Within DFT-r2SCAN, Mg2GdAg (space group I4/mmm) is found to have a density of states within about 0.4 eV of the Fermi energy of 0.446 states/eV per atom and a maximum atom-resolved spin moment of 7.476 Bohr magnetons.

Within DFT (LDA), a neutral P vacancy (site 2 of 2) in Sc8P3S4 (space group C2/m) (30-atom cell) is found to have a density of states within about 0.4 eV of the Fermi energy of 0.485 states/eV per atom.